Simulation summary

Task: estimate the DFT-r2SCAN result for RbInP (space group C2/m, No. 12).
Answer: polycrystalline transverse sound velocity 2.124 km s⁻¹ and Debye temperature from elastic constants 227.4 K

Q: What does MACE-MPA-0 (machine-learned potential) give for Cs2YbBrCl3 (space group Cmmm)?
A: The polycrystalline transverse sound velocity is 1.568 km s⁻¹ and the Debye temperature from elastic constants is 154.1 K.

Q: What does SevenNet-0 (machine-learned potential) give for Mg2ZnCdO4 (space group P1, No. 1) (atomic ordering with P1 symmetry)?
A: The polycrystalline transverse sound velocity is 3.213 km s⁻¹ and the Debye temperature from elastic constants is 484.7 K.

Q: What does SG4 give for Hf2SnGeO8 (space group Cmmm, No. 65)?
A: The polycrystalline transverse sound velocity is 3.616 km s⁻¹ and the Debye temperature from elastic constants is 530.8 K.

Task: estimate the PET-OMat-S (machine-learned potential) result for Mg4BC (space group P-3m1) (P-3m1 order with 100% unlike pairs).
Answer: polycrystalline transverse sound velocity 4.277 km s⁻¹ and Debye temperature from elastic constants 574.9 K

Task: estimate the MACE-MPA-0 (machine-learned potential) result for MnSn2TaO8 (space group Immm, No. 71).
Answer: polycrystalline transverse sound velocity 3.406 km s⁻¹ and Debye temperature from elastic constants 492.0 K

Q: What does DFT-r2SCAN give for Co3In2 (space group P-3m1, No. 164)?
A: The polycrystalline transverse sound velocity is 2.358 km s⁻¹ and the Debye temperature from elastic constants is 311.5 K.

Task: estimate the DFT-PBEsol result for SnGe2SiO8 (space group Cmmm, No. 65).
Answer: polycrystalline transverse sound velocity 4.655 km s⁻¹ and Debye temperature from elastic constants 723.1 K

Task: estimate the PET-OMAD-S (machine-learned potential) result for Cd2SnSe3S (space group Cm, No. 8) (Cm-ordered, unlike-pair fraction 50%).
Answer: polycrystalline transverse sound velocity 1.656 km s⁻¹ and Debye temperature from elastic constants 183.7 K

Q: What does PET-OMat-S (machine-learned potential) give for HfTa3Nb4 (space group I4/mmm, No. 139)?
A: The polycrystalline transverse sound velocity is 1.306 km s⁻¹ and the Debye temperature from elastic constants is 166.7 K.

Q: What does PET-OMat-S (machine-learned potential) give for Cu3SbTe4 (space group Pmm2, No. 25) (atomic ordering with Aem2 symmetry)?
A: The polycrystalline transverse sound velocity is 1.236 km s⁻¹ and the Debye temperature from elastic constants is 136.5 K.

Task: estimate the DFT-r2SCAN result for ordered OsAl1.5Ga0.5 (space group C2, No. 5).
Answer: polycrystalline transverse sound velocity 3.418 km s⁻¹ and Debye temperature from elastic constants 470.4 K

Q: What does DFT-PBEsol give for MgZn3Se3Te (space group Amm2, No. 38)?
A: The polycrystalline transverse sound velocity is 2.156 km s⁻¹ and the Debye temperature from elastic constants is 246.8 K.

Q: What does DFT-r2SCAN give for BaGd2Se3 (space group P-3m1, No. 164) (remark: not the ground state)?
A: The polycrystalline transverse sound velocity is 2.186 km s⁻¹ and the Debye temperature from elastic constants is 239.1 K.

Task: estimate the DFT-PBEsol result for BaYNaTe3 (space group Cmcm, No. 63).
Answer: polycrystalline transverse sound velocity 1.839 km s⁻¹ and Debye temperature from elastic constants 190.7 K

Task: estimate the DFT-r2SCAN result for Sc5MnPd4 (space group P4/mmm).
Answer: polycrystalline transverse sound velocity 2.543 km s⁻¹ and Debye temperature from elastic constants 322.6 K

Task: estimate the DFT-PBEsol result for YPdAu4 (space group F-43m, No. 216).
Answer: polycrystalline transverse sound velocity 1.810 km s⁻¹ and Debye temperature from elastic constants 228.8 K

Q: What does DFT-r2SCAN give for VMn (space group Imma, No. 74)?
A: The polycrystalline transverse sound velocity is 4.088 km s⁻¹ and the Debye temperature from elastic constants is 598.5 K.

Task: estimate the DFT-PBEsol result for NaHgSe (space group C2/m, No. 12).
Answer: polycrystalline transverse sound velocity 0.836 km s⁻¹ and Debye temperature from elastic constants 92.89 K

Task: estimate the DFT-HSE06 result for FeIr4Al3 (space group P4/mmm, No. 123).
Answer: polycrystalline transverse sound velocity 2.901 km s⁻¹ and Debye temperature from elastic constants 406.1 K

Task: estimate the DFT-PBEsol result for YTaO4 (space group P21, No. 4).
Answer: polycrystalline transverse sound velocity 3.338 km s⁻¹ and Debye temperature from elastic constants 487.3 K

Task: estimate the r²SCAN+D3(BJ) result for Se2O (space group C2, No. 5).
Answer: polycrystalline transverse sound velocity 1.757 km s⁻¹ and Debye temperature from elastic constants 213.5 K

Q: What does DFT-r2SCAN give for Cu4MnTe4 (space group I-42m, No. 121)?
A: The polycrystalline transverse sound velocity is 1.800 km s⁻¹ and the Debye temperature from elastic constants is 210.2 K.

Q: What does DFT-PBEsol give for CsNa2P (space group Pmmn, No. 59)?
A: The polycrystalline transverse sound velocity is 1.734 km s⁻¹ and the Debye temperature from elastic constants is 183.1 K.